Simulation summary

When Sc₂CuGa₃ (No. 156) is calculated with MACE-MPA-0 (machine-learned potential), the formation energy is -0.57 eV per atom.

We ran DFT (PBEsol) on Li4AgCl5 (R-3m) and found that its formation energy is -1.58 eV per atom.

We ran PET-MAD-S 1.6 (machine-learned potential) on C2GeSi9 (P3m1) and found that its formation energy is 0.30 eV per atom.

We ran r2SCAN+D3(BJ) on SbTe₂ (No. 12) and found that its formation energy is -0.08 eV per atom.

We ran DFT (PBEsol) on Hg₄CdS₅ (No. 119) and found that its formation energy is -0.29 eV per atom.

We ran r2SCAN meta-GGA on Rb₂PdF₂I₂ (No. 25) and found that its formation energy is -1.77 eV per atom.

When NbTi₂RuN₄ (No. 156) is calculated with r2SCAN meta-GGA, the formation energy is -1.03 eV per atom.

When Pt₇Ag (No. 225) is calculated with DFT (PBEsol), the formation energy is -0.01 eV per atom.

We ran DFT (PBEsol) on Ti4Ni3PtGe4 (P-43m) and found that its formation energy is -0.76 eV per atom.

When K₂InBr₅ (No. 5) is calculated with DFT (PBEsol), the formation energy is -1.42 eV per atom.

When BaBi₂O₄ (No. 166) is calculated with r2SCAN+D3(BJ), the formation energy is -1.77 eV per atom.

We ran LAK on Be₂Ta (No. 191) and found that its formation energy is -0.26 eV per atom.

When V₂ZrN (No. 65) is calculated with rev-vdW-DF2 (remark: doubtful: it includes the strain energy of another functional's geometry), the formation energy is -0.84 eV per atom.

When Ca3SnSe4 (Cmmm) is calculated with optB88-vdW, the formation energy is -1.83 eV per atom.

We ran DFT (PBEsol) on YHf₂N₃ (No. 139) and found that its formation energy is -1.85 eV per atom.

When Mo₂PtNi (No. 123) is calculated with HSE06 hybrid DFT (remark: doubtful: it includes the strain energy of another functional's geometry), the formation energy is -0.07 eV per atom.